Simulation summary

* tetragonal Hf1 N2 Zr1 in P4/mmm, biaxial ε_∥ = -0.8%, (001) plane: PET-MAD-S 1.6 (machine-learned potential) lowest ω_opt(Γ) (< 0 if imaginary) 145.3 1/cm